{"formula": "Zr2Au2In", "sg": "P42/mnm", "xc": "HSE06", "near-Fermi-level density of states (DOS, window half-width ≈ 0.4 eV) [states/eV per atom]": 0.461}
{"formula": "MoSi2-type Ti2Pd", "case": "substitutional tungsten impurity at the titanium site, 1 in every 18 substituted", "xc": "HSE06", "remark": "doubtful", "energy of substitution [eV]": 1.21}
{"formula": "Ag6InAl", "sg": "R-3", "case": "neutral indium-on-aluminum antisite, 32-atom supercell", "xc": "r2SCAN", "near-Fermi-level density of states (DOS, window half-width ≈ 0.4 eV) [states/eV per atom]": 0.261}
{"formula": "In3AlO6", "sg": "P-6m2", "xc": "r2SCAN", "lattice parameter a [Å]": 3.416, "c lattice constant [Å]": 12.08}
{"formula": "Al2SiS", "sg": "I-42d", "case": "(110) slab, film thickness 11.7 Å", "xc": "WC", "remark": "doubtful: it includes the strain energy of another functional's geometry", "surface energy γ [J m⁻²]": 0.81}
{"formula": "KTaN2", "sg": "I-42d", "xc": "SCAN+rVV10", "remark": "doubtful: it includes the strain energy of another functional's geometry", "formation enthalpy [eV per atom]": -1.15}
{"formula": "SrAuP", "sg": "P-6m2", "case": "(11-20) slab, film thickness 8.5 Å", "xc": "HSE06", "ionization potential (IP) [eV]": 3.62}
{"formula": "MgHg4S4Se", "sg": "Imm2", "xc": "PBEsol+D3", "remark": "doubtful: the gap is so narrow that the bands may be crossed or inverted", "calculated E_g [eV]": 0.13}
{"formula": "CrNi7", "sg": "Fm-3m", "case": "substitutional silver impurity at the nickel site (next to 12 Ni), 1 in every 28 substituted", "xc": "r2SCAN", "lattice parameter a [Å]": 7.063, "average bond length at the dopant site (12 nearest neighbors) [Å]": 2.568, "relative change in volume per atom [%]": 2.037}
{"formula": "BaInTeO6", "sg": "P312", "case": "neutral oxygen vacancy, 27-atom supercell", "xc": "r2SCAN", "near-Fermi-level density of states (DOS, window half-width ≈ 0.4 eV) [states/eV per atom]": 0.555}
{"formula": "Sc2NiAl8", "sg": "P4/mmm", "case": "substitutional titanium impurity at the scandium site, 1 in every 8 substituted", "xc": "HSE12", "near-Fermi-level density of states (DOS, window half-width ≈ 0.4 eV) [states/eV per atom]": 0.247}
{"formula": "Y3Ir2NiAl3", "sg": "P-62m", "case": "(10-10) slab, film thickness 6.0 Å", "xc": "r2SCAN", "near-Fermi-level density of states (DOS, window half-width ≈ 0.2 eV) [states/eV per atom]": 0.677}
{"formula": "cotunnite HfO2", "sg": "Pnma", "case": "Gd substituting for Hf, 12.5% Gd", "xc": "PBEsol", "lattice parameter a [Å]": 5.580, "cell length b [Å]": 3.329, "c lattice constant [Å]": 6.512, "average bond length at the dopant site (9 nearest neighbors) [Å]": 2.372, "relative change in volume per atom [%]": 2.977}
{"formula": "HfZrAl", "sg": "P63/mmc", "xc": "LDA", "near-Fermi-level density of states (DOS, window half-width ≈ 0.4 eV) [states/eV per atom]": 0.877, "mixing energy relative to Zr2Al and Hf2Al in the P63/mmc structure [meV per atom]": 8.689}
{"formula": "Au3Sb2", "sg": "P-3m1", "case": "(11-20) surface, 9.9 Å film", "xc": "PBEsol", "surface energy γ [J m⁻²]": 0.61}
{"formula": "Mg3BN3", "sg": "P4/mmm", "case": "(110) slab, film thickness 10.9 Å", "xc": "SCAN+rVV10", "CBM depth below vacuum [eV]": 3.06}
{"formula": "Ti2CSb", "sg": "R-3m", "case": "(11-20) surface, 8.0 Å film", "xc": "SevenNet-l3i5 (machine-learned potential)", "surface energy γ [J m⁻²]": 1.53}
{"formula": "Nb7S12", "sg": "C2/m", "xc": "rev-vdW-DF2", "V/N [Å3/atom]": 18.6}
{"formula": "YScO4", "sg": "Cm", "xc": "r2SCAN-L", "calculated E_g [eV]": 3.71}
{"formula": "MnAl5Cd", "sg": "Ama2", "xc": "PBEsol+DMFT", "largest screened d-shell local moment in the paramagnetic phase [Bohr magnetons]": 0.550, "maximum short-time (τ = 0) d-shell moment [Bohr magnetons]": 1.992, "quasiparticle mass enhancement 1/Z": 1.314}
{"formula": "Ba3Zn2Sn2", "sg": "C2/m", "xc": "PBEsol", "near-Fermi-level density of states (DOS, window half-width ≈ 0.4 eV) [states/eV per atom]": 0.671}
{"formula": "Nb6Mo", "sg": "C2/m", "xc": "r2SCAN", "minimum distance between any two atoms [Å]": 2.780}
{"formula": "In3GaAs2Sb2", "sg": "Fmm2", "xc": "PET-MAD-S 1.6 (machine-learned potential)", "V/N [Å3/atom]": 30.0}
{"formula": "Cd3S2Te", "sg": "Imm2", "case": "(010) slab, film thickness 6.4 Å", "xc": "r2SCAN+D3(BJ)-ATM+SOC", "calculated E_g [eV]": 1.49}
{"formula": "InGa2P3", "sg": "Pm", "case": "Te substituting for P (site 6 of 6), 1 in 12", "xc": "r2SCAN", "lattice parameter a [Å]": 6.969, "cell length b [Å]": 3.997, "c lattice constant [Å]": 9.859, "average bond length at the dopant site (4 nearest neighbors) [Å]": 2.749, "relative change in volume per atom [%]": 3.991}
{"formula": "ScAgZn2", "sg": "F-43m", "case": "neutral scandium vacancy, 32-atom supercell", "xc": "r2SCAN", "near-Fermi-level density of states (DOS, window half-width ≈ 0.4 eV) [states/eV per atom]": 0.404}
{"formula": "TiAuCuIn", "sg": "F-43m", "case": "(110) slab, film thickness 4.5 Å", "xc": "r2SCAN", "surface energy γ [J m⁻²]": 1.13}
{"formula": "Zr3Hf3Ge2P", "sg": "P-62m", "xc": "r2SCAN", "crystallographic density D_x [g/cm^3]": 9.495, "nearest-neighbor distance averaged over all atoms [Å]": 2.749, "lattice parameter a [Å]": 7.271, "c lattice constant [Å]": 3.764, "mean Hf–neighbor distance (12 nearest neighbors) [Å]": 3.007}
{"formula": "SrPt2GaAl", "sg": "I-4m2", "case": "substitutional cobalt impurity at the platinum site, 1 in every 10 substituted", "xc": "LDA", "near-Fermi-level density of states (DOS, window half-width ≈ 0.4 eV) [states/eV per atom]": 0.513}
{"formula": "GdTlSe2", "sg": "R-3m", "xc": "LDA+U+SOC", "magnetic moment [μB per atom]": 1.74}
{"formula": "InGaTe3", "sg": "P21/c", "xc": "PET-OMAD-S (machine-learned potential)", "V/N [Å3/atom]": 32.7}
{"formula": "BaLaPd2Sb2", "sg": "P-3m1", "xc": "r2SCAN", "calculated E_g [eV]": 0.00}